{"compound": "amorphous SiO2 with 4.1 OH/nm²", "system": "band of the bend of OH bonded to Si (mixed with the motion of the slab's own bonds; the higher in wavenumber of 2 such; one mode per cell) at the reacting site before the step O-H* + Si(nPr)Cl3 → O-Si(nPr)Cl2* + HCl, in-plane cell area of 1.5 nm²", "method": "DFT (PBEsol)", "remark": "such values missed their lab check in r2SCAN+rVV10; one small patch, and a learned potential made the glass; less sure, as it couples to atoms that were held", "ω_harm [cm-1]": 852}
{"compound": "clean (-111) facet of m-HfO2", "system": "band of the C-H stretch of CH3 bonded to Si (one mode per cell) at the reacting site after the step SiMe2(NMe2)2 → SiMe2(NMe2)* + NMe2*, in-plane cell area of 1.3 nm²", "method": "rev-vdW-DF2", "remark": "such values missed their lab check in r2SCAN+rVV10; the product may have lower forms", "ω_harm [cm-1]": 2984}
{"compound": "otherwise H-passivated (110) surface of Si", "system": "band of the rock of SiH3 bonded to Si (mixed with the motion of the slab's own bonds; 2 modes per cell) at the reacting site after the step SiH3CH3(g) → SiH3* + CH3* (at two bonded surface atoms (bare Si and bare Si)), in-plane cell area of 1.3 nm²", "method": "DFT (PBEsol)", "remark": "the product may have lower forms", "intensity-weighted ⟨ν̃_harm⟩ [cm-1]": 498}